Within HSE06, interstitial Si near the interface of Si4O5N2 on Si(001) (0.3 Å into the amorphous Si4O5N2 from interface 1, bonded to 1 N + 3 Si at charge +2, bonded to 1 O + 2 Si at charge -2, Fermi level at the VBM of Si, against Si) (remark: one site in one model; includes a wider rearrangement of the stack; the defect moves or rebonds away from this site; not converged with the cell's size; not checked against measurements) is found to have a formation energy, charge state +2 of 1.51 eV and a formation energy, charge state +1 of 1.79 eV.

CH₂ adsorbed on Ir(111) already carrying 2.9 PF₃ adsorbates per square nanometre (1.03 nm² cell) was studied in optB88-vdW//rev-vdW-DF2 (remark: the same calculation in rev-vdW-DF2 missed its lab check on clean surfaces; an adsorbed state may be short-lived), where its formation energy w.r.t. CH₄(g) + H₂(g) equals 0.64 eV and its change in adsorbate binding energy from the clean surface (positive = weakened, negative = strengthened) equals -0.05 eV.

Within optB88-vdW//rev-vdW-DF2, CH₂ on MeCp-covered Ru(0001) (MeCp coverage 1.9 nm⁻²) (1.59 nm² cell) (remark: the same calculation in rev-vdW-DF2 missed its lab check on clean surfaces) is found to have a formation energy w.r.t. CH₄(g) + H₂(g) of 0.59 eV.

Rh(C2H4)2Cp adsorbed on Rh(111) precovered with 7.6 CO per nm² (1.57 nm² cell) was studied in RPBE//rev-vdW-DF2 (remark: the same calculation in rev-vdW-DF2 missed its lab check on clean surfaces), where its formation energy (against Rh(C2H4)2Cp(g)) equals 0.41 eV and its change in adsorbate binding energy from the clean surface (positive = weakened, negative = strengthened) equals 0.14 eV.

O interstitial near the amorphous Al₂O₃/amorphous InGa₃Zn₂O₈ interface (4.4 Å into the amorphous InGa3Zn2O8 from interface 1, bonded to 1 In + 2 O at charge +2, bonded to 1 Ga + 1 In + 1 Zn at charge -2, Fermi level at the VBM of amorphous InGa3Zn2O8, against O2 molecules) was studied in HISS (remark: one site in one model; not checked against measurements), where its formation energy, charge state 0 equals 0.78 eV.

Within rev-vdW-DF2, Pt on PtSi(011) (b < a < c), Si-terminated and precovered with 15.8 Si adatoms/nm² (1.58 nm² cell) (remark: this method missed its lab check on clean surfaces; the surface itself rearranges; the search may have missed a lower arrangement of the layer) is found to have a formation energy relative to Pt(s) of -0.92 eV and a change in adsorbate binding energy from the clean surface (positive = weakened, negative = strengthened) of -1.43 eV.

CHCC on the Al/Co-terminated (110) surface of CoAl at an initial O coverage of 6.6 atoms nm⁻² (0.91 nm² cell) was studied in rev-vdW-DF2 (remark: this method missed its lab check on clean surfaces), where its formation energy w.r.t. CH₄(g) + H₂(g) equals 4.17 eV and its change in adsorbate binding energy from the clean surface (positive = weakened, negative = strengthened) equals -0.22 eV.

Within r2SCAN+rVV10//rev-vdW-DF2, AlH(CH3) adsorbed on Al-terminated D023-ZrAl3(110) (remark: the same calculation in rev-vdW-DF2 missed its lab check) is found to have a formation energy relative to Al(s) and CH₄(g) of -0.20 eV.

Within HISS, interstitial In near the interface of amorphous Al2O3 on amorphous InGaZn4O7 (4.7 Å into the amorphous InGaZn4O7 from interface 2, bonded to 5 O at charge +3, Fermi level at the VBM of amorphous InGaZn4O7, against tetragonal In) (remark: one site in one model; includes a wider rearrangement of the stack; the defect moves or rebonds away from this site; a hybrid's energy for a metal is a doubtful reference; not checked against measurements) is found to have a formation energy, charge state +3 of -7.57 eV.

Rh(PF3)2 adsorbed on Si-terminated MnP-type RhSi(011) (axes b < a < c) precovered with 12.6 Si per nm² (1.58 nm² cell) was studied in optB88-vdW//rev-vdW-DF2 (remark: the same calculation in rev-vdW-DF2 missed its lab check on clean surfaces; the search may have missed a lower arrangement of the layer), where its formation energy (reference phases: Rh(s), HF(g), PH₃(g), H₂(g)) equals -5.88 eV and its change in adsorbate binding energy from the clean surface (positive = weakened, negative = strengthened) equals 0.15 eV.

an O vacancy near the interface of a ZrO₂ and SiO₂ bilayer on Si(001), ZrO₂ outermost (0.1 Å into the amorphous ZrO2 from interface 3, the second interface of SiO2 with ZrO2, at a site bonded to 1 Si + 2 Zr, Fermi level at the VBM of Si, against O2 molecules) was studied in HSE06 (remark: one site in one model; not checked against measurements), where its formation energy, charge state +1 equals 6.10 eV and its formation energy, charge state 0 equals 5.37 eV.

Within r2SCAN, interstitially incorporated H close to where the SiO₂ film meets the Si(001) substrate in model 2 (1.4 Å into the Si from interface 1, bonded to 2 Si at charge +1, bonded to 1 Si at charge -1, Fermi level at the VBM of Si, against H2 molecules) (remark: one site in one model; includes a wider rearrangement of the stack; not checked against measurements) is found to have a formation energy, charge state 0 of 0.62 eV and a formation energy, charge state -1 of 1.30 eV.

H interstitial in 3:1:2 (In:Al:Zn) amorphous In-Al-Zn oxide (mean over 6 sites with 2 In + 1 Zn around the hydroxyl's O, Fermi level at the conduction band minimum, against ½H2) was studied in HSE06 (remark: a learned potential made the glass; not checked against measurements), where its formation energy of the defect in the +1 charge state equals -0.71 eV.

Within HSE06, the N_O defect in a-Ga-Zn-O (Ga/Zn = 1/2) (at an O site originally bonded to Ga at 1.89 Å, Ga at 1.95 Å, Zn at 2.09 Å, Zn at 2.15 Å, Fermi level at the conduction band minimum, against ½N2 and ½O2) (remark: a learned potential made the glass; not checked against measurements, and a related check on crystals missed; one site in one model; may include the glass's own relaxation) is found to have a formation energy of the defect in the +1 charge state of 4.91 eV and a formation energy of the defect in the -1 charge state of 3.09 eV.

SiH3SiH2SiH2 adsorbed on Si-terminated Mo3Si(110) precovered with 3.7 PF3 per nm² (1.35 nm² cell) was studied in optB88-vdW//rev-vdW-DF2 (remark: the same calculation in rev-vdW-DF2 missed its lab check on clean surfaces), where its formation energy w.r.t. SiH₄(g) + H₂(g) equals -1.08 eV.

Within rev-vdW-DF2, Cp adsorbed on Ni/Si-terminated NiSi(111) precovered with 10.4 O per nm² (1.16 nm² cell) (remark: this method missed its lab check on clean surfaces; the layer has a lower arrangement that the search missed; the search may have missed a lower arrangement of the layer; may include a further rebuilding of the surface) is found to have a formation energy w.r.t. CH₄(g) + H₂(g) of 5.45 eV and a change in adsorbate binding energy from the clean surface (positive = weakened, negative = strengthened) of 1.17 eV.